Calculated properties

## wurtzite BeO with 4.17% Mg on the cation sublattice, stress-free, Be$_{46}$Mg$_{2}$O$_{48}$ SQS supercell, one configuration
HSE06 results
remark: not checked against measurements
static dielectric constant perpendicular to c at fixed strain: 6.83
clamped static relative permittivity along the c axis: 7.66
high-frequency relative permittivity ε$_{∞}$ perpendicular to c: 2.92
ε$_{∞}$ parallel to c: 2.98

## Sc-doped wurtzite AlN (41.7% of cations replaced), dopants in full columns along [0001], supercell of Al$_{28}$Sc$_{20}$N$_{48}$, σ$_{ij}$ = 0 for all components
r2SCAN results
static dielectric constant perpendicular to c at fixed strain: 9.95
clamped static relative permittivity along the c axis: 14.34